Compound	System	Functional	Remark	Net spin moment (charge state +1) [μB]	Length of the S atom's shortest bond, to Ga (charge state +1) [Å]	Intrinsic atomic orbital (IAO) charge of the S atom (charge state +1) [e]	Largest Hirshfeld spin of one atom, on S (charge state +1) [μB]
S-decorated O vacancy near the interface of amorphous SiO2 on amorphous InGaZnO4	3.3 Å into the a-InGaZnO4 from interface 1	HSE06	one site in one model	1	2.285	-0.35	0.41